| Compound | Symmetry | Functional | Net moment [μB/atom] |
|---|---|---|---|
| AgSbSe$_2$ | R$\bar{3}$m, No. 166 | r2SCAN+D4 | 0.00 |